PtMnP (space group #129) / hybrid DFT (HSE06) / net magnetic moment: 1.3 μB per atom